Computed values

According to r2SCAN meta-GGA, Cu2In2SiS6 (Cc, #9) has a second-order elastic constant C44 of 25.1 GPa, a second-order elastic constant C55 of 30.5 GPa, a second-order elastic constant C66 of 24.6 GPa, a second-order elastic constant C15 of -1.3 GPa, a second-order elastic constant C25 of -1.8 GPa and a second-order elastic constant C35 of 6.0 GPa.
According to HSE06 with spin–orbit coupling, conduction electrons in YInSeS (P-6m2, #187) has an absolute Seebeck coefficient S(T = 300 K) at doping level N = 1e+18 cm⁻³ of -443 μV/K, an absolute Seebeck coefficient S(T = 300 K) at doping level N = 1e+19 cm⁻³ of -259 μV/K, an absolute Seebeck coefficient S(T = 300 K) at doping level N = 1e+20 cm⁻³ of -148 μV/K and an absolute Seebeck coefficient S(T = 300 K) at doping level N = 1e+21 cm⁻³ of -69 μV/K.
According to r2SCAN and HSE06, Gd2W2O9 (P-1, #2) has a static k value of 21.2.
At the r2SCAN+rVV10 and r2SCAN level, BaAsSe2 (C2) shows a second-order elastic constant C11 of 67.0 GPa, a second-order elastic constant C12 of 12.6 GPa, a second-order elastic constant C13 of 20.0 GPa, a second-order elastic constant C22 of 72.0 GPa, a second-order elastic constant C23 of 11.6 GPa and a second-order elastic constant C33 of 58.5 GPa.
According to r2SCAN+rVV10 and r2SCAN, Ga2Se3 (I41md, #109) has a second-order elastic constant C11 of 73.9 GPa, a second-order elastic constant C12 of 14.6 GPa, a second-order elastic constant C13 of 11.4 GPa, a second-order elastic constant C33 of 47.1 GPa, a second-order elastic constant C44 of 21.0 GPa and a second-order elastic constant C66 of 6.5 GPa.
At the r2SCAN+U level, O'3-NaNiO2 (temp. 300 K) shows a v_median of heat carriers along the axis of largest κ of 3.2 km s⁻¹ and a median relaxation time of heat-carrying phonons along the highest-κ direction of 3.9 ps.
At the r2SCAN meta-GGA level, EuHCl (P4/nmm, #129) (temp. 300 K) shows a lattice contribution to the thermal conductivity along a within one grain of size 100 nm of 3.1 W/m·K, a single-grain lattice thermal conductivity κl (b axis, 100 nm grain) of 3.1 W/m·K and a grain-interior phonon thermal conductivity parallel to c at 100 nm grain size of 1.6 W/m·K.
At the r2SCAN with spin–orbit coupling level, electrons in defect chalcopyrite HgGa2Te4 (I-4) (remark: The undoped crystal's own electrons and holes change the coefficient by 10 μV/K or more up to 10¹⁸ per cm³ at 900 K, and the second set's often at heavier doping and lower temperature too. Those values hang on the gap, and on giving electrons and holes the same relaxation time. r2SCAN usually makes a gap too narrow. HSE06 gives these bands a gap of 1.25 eV) shows an absolute Seebeck coefficient S(T = 600 K) at doping level N = 1e+18 cm⁻³ of -498 μV/K, an absolute Seebeck coefficient S(T = 600 K) at doping level N = 1e+19 cm⁻³ of -304 μV/K, an absolute Seebeck coefficient S(T = 600 K) at doping level N = 1e+20 cm⁻³ of -139 μV/K and an absolute Seebeck coefficient S(T = 600 K) at doping level N = 1e+21 cm⁻³ of -52 μV/K.
At the r2SCAN with spin–orbit coupling level, conduction electrons in Ca(OH)2 (P21/c, #14) shows a peak thermoelectric power factor per relaxation time at 300 K of 2.9 ×10¹⁰ W/(m K² s), a peak thermoelectric power factor per relaxation time at 600 K of 8.0 ×10¹⁰ W/(m K² s) and a peak thermoelectric power factor per relaxation time at 900 K of 14 ×10¹⁰ W/(m K² s).
According to r2SCAN meta-GGA, AgZnIrF6 (P-31c) (remark: without LO-TO splitting) has a highest Γ-point phonon frequency of 527 cm-1.
At the HSE06 with spin–orbit coupling level, valence-band holes in Ga3AsTe2Se (Cm, #8) shows an absolute Seebeck coefficient S(T = 600 K) at doping level N = 1e+18 cm⁻³ of 543 μV/K, an absolute Seebeck coefficient S(T = 600 K) at doping level N = 1e+19 cm⁻³ of 348 μV/K, an absolute Seebeck coefficient S(T = 600 K) at doping level N = 1e+20 cm⁻³ of 177 μV/K and an absolute Seebeck coefficient S(T = 600 K) at doping level N = 1e+21 cm⁻³ of 69 μV/K.
At the r2SCAN with spin–orbit coupling level, Hf2Pt2GaSb (I-42d, #122) (remark: The undoped crystal's own electrons and holes change the coefficient by 10 μV/K or more up to 10¹⁸ per cm³ at 900 K, and the second set's often at heavier doping and lower temperature too. Those values hang on the gap, and on giving electrons and holes the same relaxation time. HSE06 gives these bands a gap of 1.20 eV) shows an undoped conductivity σ divided by scattering time τ at 600 K of 0.00048 ×10¹⁸ per Ω m s and an undoped conductivity σ divided by scattering time τ at 900 K of 0.023 ×10¹⁸ per Ω m s.
At the r2SCAN meta-GGA level, Zn4B2S6O25 (P-3, #147) shows a high-frequency relative permittivity of 2.73, a lattice contribution to the static dielectric constant of 4.61, a real part of the refractive index of 1.65, a Δn of 0.008, a below-gap reflectance of 0.060 and an electronic part of the polarisability (αel) of 36.3 Å³ per formula unit.
At the HSE06 with spin–orbit coupling level, conduction electrons in SrCaZnBi2 (Cmc21, #36) shows a peak thermoelectric power factor per relaxation time at 300 K of 2.6 ×10¹⁰ W/(m K² s), a peak thermoelectric power factor per relaxation time at 600 K of 9.0 ×10¹⁰ W/(m K² s) and a peak thermoelectric power factor per relaxation time at 900 K of 17 ×10¹⁰ W/(m K² s).
According to r2SCAN+U, CaNi2F6 (P-31m, #162) has a mean atomic volume of 12.7 Å³ per atom.
At the r2SCAN with spin–orbit coupling level, ZnGeAsP (R3m, #160) (remark: The undoped crystal's own electrons and holes change the coefficient by 10 μV/K or more up to 10²⁰ per cm³ at 300 K, up to 10²⁰ at 600 K and up to 10²⁰ at 900 K, and the second set's often at heavier doping and lower temperature too. Those values, of which some even have their sign reversed, hang on the overlap, and on giving electrons and holes the same relaxation time. r2SCAN can close a real gap. HSE06 gives these bands a gap of 0.04 eV) shows a S_undoped(300 K) of -74 μV/K, a S_undoped(600 K) of -73 μV/K and a S_undoped(900 K) of -72 μV/K.